Simulation summary

Task: estimate the r²SCAN result for the Al adatom on the Al/Zr-terminated L1_2 Al₃Zr(100) surface (unreconstructed surface, lowest-energy termination) (remark: not checked against measurements).
Answer: Vineyard attempt frequency 8.2 THz and magnitude of the saddle's imaginary frequency 2.1 THz

Q: What does optB88-vdW//rev-vdW-DF2 give for an adlayer of AlF on Rh(211) (1.07 nm² cell) (remark: not checked against measurements; the surface itself rearranges)?
A: The mean adsorption energy per adsorbate (negative if bound) (16.9 per nm²) is -3.23 eV.

Q: What does r2SCAN with a full core hole give for an O atom (neighbours Zn at 1.96 Å (which has 4 O), Zn at 1.98 Å (4 O), In at 2.05 Å (4 O); 2.93 Å from the defect) at an O vacancy (charge +2; the missing O was bonded to 1 In and 2 Zn; nearest metals Zn at 1.9 Å, Zn at 2.3 Å, In at 2.4 Å, Zn at 3.3 Å and In at 3.3 Å) in amorphous InGaZnO4 (cooled at 270 K/ps) (1 eV broadening, energy scale calibrated to ZnO's measured peak) (remark: not checked against measurements; a learned potential made the glass)?
A: The peak cross-section of the O K-edge absorption (1st of 4 peaks) is 0.83 Mb, the peak cross-section of the O K-edge absorption (2nd of 4 peaks) is 0.68 Mb, the peak cross-section of the O K-edge absorption (3rd of 4 peaks) is 0.53 Mb and the peak cross-section of the O K-edge absorption (4th of 4 peaks) is 0.51 Mb.

Task: estimate the transition-state theory on optB88-vdW//r2SCAN+rVV10 result for RuO4 adsorbed on OH-functionalized 4H-SiC(0001) with one group on each top-layer Si atom (0.98 nm² supercell) (remark: not checked against measurements; an electron probably moves on adsorption; on the hexagonally stacked one of this polytype's two terraces).
Answer: Arrhenius activation energy of molecular desorption (250 °C) 0.29 eV, log10 of the rate constant of molecular desorption in s⁻¹ (150 °C) 11.7, log10 of the rate constant of molecular desorption in s⁻¹ (250 °C) 12.4, log10 of the rate constant of molecular desorption in s⁻¹ (350 °C) 12.8 and log10 of the rate constant of molecular desorption in s⁻¹ (450 °C) 13.1

Q: What does r²SCAN give for Ge on Al's site in alpha-Al2O3 (R-3c) (charge +1)?
A: The Bader charge of O (mean over 3 atoms 1.8 Å from the defect's centre) is -1.54 e, the Bader charge of O (mean over 3 atoms 2.0 Å from the defect's centre) is -1.57 e, the Bader charge of Al (one atom 2.7 Å from the defect's centre) is 2.52 e, the Bader charge of Al (mean over 3 atoms 2.8 Å from the defect's centre) is 2.52 e, the Bader charge of O (mean over 3 atoms 3.2 Å from the defect's centre) is -1.68 e and the Bader charge of Al (mean over 2 atoms 3.3 Å from the defect's centre) is 2.52 e.

Q: What does scalar-relativistic Hartree-Fock give for the Si–Cs pair (neutral atoms, isolated) (lowest state identified, spin-unrestricted SCF) (remark: unlike r2SCAN's)?
A: The net number of unpaired spins (0.4 Å apart) is 3, the net number of unpaired spins (0.45 Å apart) is 3, the net number of unpaired spins (0.8 Å apart) is 5 and the net number of unpaired spins (0.9 Å apart) is 5.

Task: estimate the HSE result for an adatom of Al on free-standing pentagonal monolayer PdSe₂ (remark: such values missed their lab check).
Answer: transition level above valence band (+1/0) 0.88 eV, transition level below conduction band (+1/0) 1.34 eV, transition level relative to the vacuum level (+1/0) -5.10 eV, transition level above valence band (0/-1) 1.32 eV, transition level below conduction band (0/-1) 0.89 eV and transition level relative to the vacuum level (0/-1) -4.65 eV

Q: What does r2SCAN+rVV10 give for trisilylamine adsorbed on bare β-Ga2O3(010) (coverage 0.73 per nm², reacted: split into Si3NH8 (on Ga and O) and H (on Ga), 1 Si-H bond opened) (remark: not checked against measurements; the surface is metastable, as it has a lower form; other products may be lower)?
A: The reactive adsorption energy from the gas (negative if exothermic) is -3.66 eV.

Q: What does HSE give for the Ge_Si-V_O associate in alpha-quartz SiO₂ (charge +1, spin 1/2, about C1 symmetry, nucleus: O with 2 Si at 1.61 Å, 4.28 Å from the atom with the most spin) (remark: this charge is never the stable one)?
A: The principal ¹⁷O hyperfine value (smallest in size) is -4.43 MHz, the principal ¹⁷O hyperfine value (middle in size) is -4.47 MHz, the principal ¹⁷O hyperfine value (largest in size) is -6.41 MHz and the core-polarization part of the isotropic ¹⁷O hyperfine coupling is 0.35 MHz.

Task: estimate the transition-state theory on optB88-vdW//r2SCAN+rVV10 result for the reaction Ru(PhEt)(Et-chd) → Ru(PhEt)* + Et-chd* (Ru(PhEt)(Et-chd) = (1-ethyl-1,4-cyclohexadiene)(ethylbenzene)ruthenium) at a full inhibitor layer of pyridine (bound by pyridine → C5H4N* + ½ H2; 4.5 per nm²), less one molecule per cell, on bare (100) face of TiN (1.78 nm² supercell, gas pressure 10 Pa) (remark: not checked against measurements; from a constrained structure, not a true saddle; with estimated vibrations).
Answer: log10 of the reaction probability per collision (250 °C) -40.1

Task: estimate the r²SCAN result for an O atom (neighbours Ga at 1.86 Å (which has 5 O), In at 2.14 Å (5 O); H at 0.994 Å; 0.99 Å from the defect) at interstitial H (charge 0; as a hydroxyl; nearest metals Ga at 2.1 Å, Ga at 2.4 Å, In at 2.7 Å, Ga at 2.7 Å and Ga at 3.3 Å) in indium gallium oxide (amorphous, 1 In per 5 Ga) (remark: a learned potential made the glass; this form is never the stable one in HSE06).
Answer: net s spin on the atom (in its PAW sphere) 0.009 electrons and net p spin on the atom (in its PAW sphere) 0.060 electrons

Task: estimate the r2SCAN-D4//ωB97X-D3(BJ) result for the gas-phase dissociative ionization e⁻ + HfCp2(NH2) → HfCp2⁺ + NH2 + 2 e⁻ (remark: not checked against measurements).
Answer: thermochemical threshold energy at 0 K 9.82 eV

Task: estimate the CCSD(T)//ωB97X-D3(BJ) result for dissociative electron attachment to gas-phase Ru(N₂) giving Ru⁻ + N₂ (remark: not checked against measurements; an atom's spin-orbit lowering may be too small).
Answer: thermochemical threshold energy at 0 K -0.57 eV

Task: estimate the r2SCAN with a full core hole result for an O atom (neighbours Zn at 1.87 Å (which has 4 O), Zn at 2.01 Å (5 O), In at 2.18 Å (6 O), In at 2.18 Å (6 O)) in indium zinc oxide (amorphous, 1 In per 1 Zn) (undefected host, quenched structure no. 3, broadening width 1 eV, energies corrected to reproduce the experimental peak in ZnO) (remark: not checked against measurements; a learned potential made the glass).
Answer: peak cross-section of the O K-edge absorption (1st of 2 peaks) 1.02 Mb and peak cross-section of the O K-edge absorption (2nd of 2 peaks) 0.94 Mb

Task: estimate the rev-vdW-DF2//r2SCAN+rVV10 result for the reaction H* + H* → H2(g) (recombinative desorption) at the two atoms of one dimer (Si-H and Si-H) on otherwise adsorbate-free Si(001) 2×1 surface with one Sb atom in the subsurface directly under the adsorption site (2.36 nm² surface cell) (remark: not checked against measurements).
Answer: reaction energy (to the separated products) 1.85 eV, reaction energy (to the adsorbed products, before desorption) 1.78 eV and desorption energy of the gaseous product 0.07 eV

Task: estimate the GGA-PBEsol result for Heusler MgNi₂Sn (crystal structure from r2SCAN).
Answer: product ρλ of resistivity and mean free path (constant mean free path) 8.17 ×10⁻¹⁶ Ω m²